Computed values

1. rutile GeO2 in P42/mnm: MACE-MPA-0 (machine-learned potential) total energy with respect to the Pa-3 structure -220.5 meV/atom